Calculated properties

At the HSE06 level, PbSn2O6 (P321, #150) shows a DIBL of the nFET of 36 mV/V, an electron mobility along the channel of 389 cm2/V·s, a polar optical phonon scattering rate of channel electrons of 26.6 per ps and an n-FET subthreshold swing of 66 mV per decade.